| compound | space group | functional | remark | result |
|---|---|---|---|---|
| Li8N2Po | #109 | r2SCAN shifted to the HSE06 gap with spin–orbit coupling | - | ordinary index no at 589 nm (E ⊥ c) 2.65; refractive index along the c axis at 589 nm 2.63 |
| AuPd3Y2Si4 | #115 | r2SCAN meta-GGA | - | unscreened free-carrier plasma energy ħω_p 5.25 eV; smallest eigenvalue of the unscreened plasma frequency tensor 4.28 eV; lowest plasmon excitation energy 17.07 eV; quasi-static Q_LSPR (−ε1/ε2) at 633 nm 0.06; percentage of solar radiation absorbed by an opaque slab 42 %; light transmittance τv of a 10 nm layer 34 % |
| CaBi4O9 | P2/c | r2SCAN meta-GGA | - | incompressibility 82 GPa |
| marcasite-type NiAs2 | - | r2SCAN meta-GGA | - | resistivity × MFP, worst axis 18.7 ×10⁻¹⁶ Ω m² |
| Sn2TlCs2Br7 | #139 | r2SCAN+rVV10 | - | average electron effective mass 0.27 m₀ |
| C16H17NO2S | P-1 | r2SCAN+rVV10 | - | ΔHf -0.1 eV per atom |
| Al3Au6La | #1 | r2SCAN meta-GGA | - | second-order elastic constant C44 35.4 GPa; second-order elastic constant C55 29.2 GPa; second-order elastic constant C66 23.6 GPa; second-order elastic constant C14 9.0 GPa; second-order elastic constant C15 -18.2 GPa; second-order elastic constant C16 3.8 GPa |
| Nb4V2Ge3C3 | C2/c | r2SCAN meta-GGA | - | resistivity × MFP, worst axis 18.9 ×10⁻¹⁶ Ω m² |
| W5Ta3 | #123 | r2SCAN meta-GGA | - | resistivity × MFP, worst axis 15.0 ×10⁻¹⁶ Ω m² |
| Zn3Rh4Mn | #47 | r2SCAN meta-GGA | metallic, and in good metals electrons carry most of the heat | PBEsol Wiedemann-Franz electronic thermal conductivity κel at 300 K 56 W/m-K; bulk/shear modulus ratio 2.30; longitudinal sound velocity vL 5.43 km/s; S-wave velocity VS 2.85 km/s; Debye velocity 3.18 km/s; Debye temperature (ΘD) 399 K; minimum lattice thermal conductivity κ_min 1.1 W/m-K |
| Sc6PtAl5 | Cmmm | r2SCAN meta-GGA | - | absorption cross section per particle volume (C_abs/V) for a small sphere immersed in water, 400 to 700 nm 16 μm²/μm³; absorption cross section per particle volume (C_abs/V) for a small sphere immersed in water, 700 to 1350 nm 4.3 μm²/μm³ |
| Cu5Pt5Y2 | #47 | r2SCAN meta-GGA | - | number of electrons in occupied 4d states per Y atom 1.9; centre of gravity of the occupied Y 4d states with respect to the Fermi energy -3.23 eV; number of electrons in occupied 5d states per Pt atom 9.1; centre of gravity of the occupied Pt 5d states with respect to the Fermi energy -3.43 eV; number of electrons in occupied 3d states per Cu atom 9.7; centre of gravity of the occupied Cu 3d states with respect to the Fermi energy -2.97 eV |
| LaCo4Ge4 | I4/m | r2SCAN meta-GGA | - | magnetic moment per atom 0.0 μ_B/atom |
| La2RhPtP2 | P-6m2 | r2SCAN meta-GGA | - | number of electrons in occupied 5d states per La atom 2.0; centre of gravity of the occupied La 5d states with respect to the Fermi energy -2.88 eV; number of electrons in occupied 4f states per La atom 0.2; centre of gravity of the occupied La 4f states with respect to the Fermi energy -1.91 eV; number of electrons in occupied 4d states per Rh atom 8.4; centre of gravity of the occupied Rh 4d states with respect to the Fermi energy -2.40 eV |
| Al23Ni6Yb4 | #12 | r2SCAN meta-GGA | - | average volume of ytterbium atoms by Bader partitioning 15.8 Å^3; average volume of nickel atoms by Bader partitioning 28.2 Å^3; average volume of aluminum atoms by Bader partitioning 13.0 Å^3 |
| Al8Co4Sr | #139 | r2SCAN meta-GGA | - | resistivity × MFP, worst axis 18.6 ×10⁻¹⁶ Ω m²; spin polarization of the current 41 % |
| Rh2MgCa2 | #127 | r2SCAN meta-GGA | - | L* 77; CIELAB red-green coordinate a* 2; b* coordinate in CIELAB colour space 0.00; CIELAB chroma 2 |
| C10H14Cl2MnN2O2 | #2 | r2SCAN+rVV10 | - | largest sphere-integrated spin magnetisation 4.24 Bohr magnetons |
| Cu3ZrSc | #12 | r2SCAN meta-GGA | - | nearest-neighbour Cu–Cu distance 2.33 Å; minimum Zr–Cu interatomic distance 2.63 Å; minimum Sc–Cu interatomic distance 2.66 Å |
| Au3Na2RbAs2 | #166 | r2SCAN+rVV10 | - | ΔHf -0.5 eV per atom |
| Rh12La4B3As | #229 | r2SCAN meta-GGA | - | 450 nm reflectance 47 %; 550 nm reflectance 50 %; 633 nm reflectance 54 %; 650 nm reflectance 54 % |
| CaSr5Te6 | #12 | r2SCAN+rVV10 | - | second-order elastic constant C11 67.4 GPa; second-order elastic constant C12 18.7 GPa; second-order elastic constant C13 26.1 GPa; second-order elastic constant C22 67.4 GPa; second-order elastic constant C23 26.1 GPa; second-order elastic constant C33 59.8 GPa |
| BiMg2N | #166 | r2SCAN meta-GGA | - | second-order elastic constant C11 203 GPa; second-order elastic constant C12 59.5 GPa; second-order elastic constant C13 11.4 GPa; second-order elastic constant C33 138 GPa; second-order elastic constant C44 14.0 GPa; second-order elastic constant C14 -7.4 GPa |
| Zr2RhPt9 | P4/mmm | r2SCAN meta-GGA | - | principal component of the electric field gradient at the zirconium site -0.78 ×10²¹ V/m²; EFG asymmetry parameter η at the Zr site 0.80; magnitude of CQ(Zr) 3.32 MHz; Zr NQR frequency ν_NQR (highest line) 0.907 MHz; principal component of the electric field gradient at the rhodium site -2.01 ×10²¹ V/m²; EFG asymmetry parameter η at the Rh site 0.41 |
| FeCu2Li3O6 | #12 | r2SCAN+U | - | mean Bader charge on lithium atoms 0.90 e; mean Bader charge on copper atoms 1.38 e; mean Bader charge on iron atoms 1.88 e; mean Bader charge on oxygen atoms -1.23 e |
| SbP4O12 | #4 | r2SCAN meta-GGA | - | electron DOS effective mass 6.7 m₀; conduction-band effective DOS at 300 K 4.4e+20 cm⁻³; energy separation to the next conduction band of the same spin 4.52 eV; effective mass (holes) 5.3 m₀; density-of-states mass md* for holes 8.1 m₀; 300 K effective density of valence-band states NV 5.8e+20 cm⁻³ |
| Rh2In3 | P-3m1 | r2SCAN meta-GGA | - | absorptive part of the interband relative permittivity at 0.5 eV 52; absorptive part of the interband relative permittivity at 0.75 eV 24; absorptive part of the interband relative permittivity at 1 eV 9.7; absorptive part of the interband relative permittivity at 1.25 eV 11; absorptive part of the interband relative permittivity at 1.5 eV 15; absorptive part of the interband relative permittivity at 2 eV 12 |
| SnZn2Au4Cu | #166 | r2SCAN meta-GGA | elastically unstable | second-order elastic constant C11 156 GPa; second-order elastic constant C12 103 GPa; second-order elastic constant C13 77.9 GPa; second-order elastic constant C33 85.6 GPa; second-order elastic constant C44 5.4 GPa; second-order elastic constant C14 -15.5 GPa |
| Zn2PtSr2 | #12 | r2SCAN meta-GGA | - | average volume of strontium atoms by Bader partitioning 21.5 Å^3; average volume of platinum atoms by Bader partitioning 34.0 Å^3; average volume of zinc atoms by Bader partitioning 27.8 Å^3 |
| SnBaTe2F | #129 | r2SCAN+rVV10 | - | Ba-5d N(EF) per eV per Ba atom 0.084; Sn-5s N(EF) per eV per Sn atom 0.33; Sn-5p N(EF) per eV per Sn atom 0.16; Te-5s N(EF) per eV per Te atom 0.008; Te-5p N(EF) per eV per Te atom 0.69; F-2p N(EF) per eV per F atom 0.011 |
| Zn4AuAg | #12 | r2SCAN meta-GGA | - | nearest-neighbour Zn–Zn distance 2.66 Å; minimum Ag–Zn interatomic distance 2.72 Å; minimum Au–Zn interatomic distance 2.72 Å |
| Zn5CuY6 | #65 | r2SCAN meta-GGA | - | unscreened free-carrier plasma energy ħω_p 3.74 eV; smallest eigenvalue of the unscreened plasma frequency tensor 3.52 eV; lowest plasmon excitation energy 12.62 eV; percentage of solar radiation absorbed by an opaque slab 48 %; light transmittance τv of a 10 nm layer 30 %; spectral extent of optical hyperbolicity 0.00 eV |